Calculated properties

1. amorphous In-Zn-O with In:Zn = 5:1, O atom (bonded to 3 In; to 4 In without the defect; 2.98 Å from the defect) at an O vacancy holding two H (charge +2; as one H on metal and a hydroxyl; the missing O was bonded to 2 In and 1 Zn; nearest metals Zn at 1.8 Å, In at 2.2 Å, In at 2.5 Å, In at 3.4 Å and In at 3.4 Å): LAK on r2SCAN geometries (remark: such values missed their lab check; a learned potential made the glass) ¹⁷O quadrupolar coupling constant C_Q 4.15 MHz
2. amorphous In-Ga-O with In:Ga = 2:1, O atom (bonded to 3 In and 1 Ga; 2.81 Å from the defect) at an O vacancy holding one H (charge +1; as H on metal; the missing O was bonded to 2 In and 1 Ga; nearest metals Ga at 1.9 Å, In at 2.3 Å, In at 2.6 Å, In at 3.2 Å and In at 3.4 Å): HSE06 on r2SCAN geometries (remark: such values missed their lab check; a learned potential made the glass) ¹⁷O quadrupolar coupling constant C_Q 1.76 MHz
3. amorphous In-Ga-O with In:Ga = 1:2, O atom (bonded to 2 In and 1 Ga; 3.52 Å from the defect) at an O vacancy with one H 4.3 Å away (charge +1; as H on metal; the missing O was bonded to 1 In and 2 Ga; the metals nearest to the vacant site are Ga at 1.9 Å, In at 2.0 Å, Ga at 2.3 Å, In at 2.9 Å and Ga at 3.5 Å): LAK on r2SCAN geometries (remark: such values missed their lab check; a learned potential made the glass) ¹⁷O quadrupolar coupling constant C_Q 5.87 MHz
4. amorphous In-Ga-Zn oxide (In:Ga:Zn = 10:1:1), O atom (bonded to 3 In; to 4 In without the defect; 2.92 Å from the defect) at an O vacancy (charge +2; the missing O was bonded to 3 In and 1 Ga; nearest metals Ga at 2.2 Å, In at 2.3 Å, In at 2.8 Å and Ga at 3.9 Å): DFT (r2SCAN) (remark: such values missed their lab check; a learned potential made the glass; includes a lasting rearrangement of the glass) ¹⁷O quadrupolar coupling constant C_Q -4.17 MHz, EFG tensor asymmetry 0.61